According to DFT (LDA), hexagonal TiYB4 in P6/mmm has an electronic density of states near the Fermi level (within about 0.2 eV) of 0.258 states/eV per atom. At the DFT-r2SCAN level, monoclinic YLa3Sb2Se2 in Pm shows a formation enthalpy of -1.8 eV atom⁻¹. At the DFT-PBEsol level, monoclinic BiCdO2Cl in P21/m (remark: without LO-TO splitting) shows a highest Γ-point phonon frequency of 549 1/cm. According to HSE12s, Ga2SSe2 in Imm2 has a mean atomic volume of 24 A^3/atom. At the SG4 level, ScZrRu2 in Fm-3m shows a mean atomic volume of 16 A^3/atom. According to DFT (LDA), rhombohedral WSTe in R3m (under 1 GPa) has a mean atomic volume of 20 A^3/atom. At the DFT-HSE06 level, trigonal Ga2Ni3Mn in P-3m1 (-0.75% (0001) biaxial strain) shows an electronic density of states near the Fermi level (within about 0.2 eV) of 0.409 states/eV per atom, a degree of spin polarisation around EF of -47.82 % and a largest local spin magnetic moment μ_spin of 4.179 μB. According to DFT (LDA), L12 TiIr3 in Pm-3m (+2% biaxial strain in the (001) plane) (remark: without LO-TO splitting) has a highest Γ-point phonon frequency of 214 1/cm.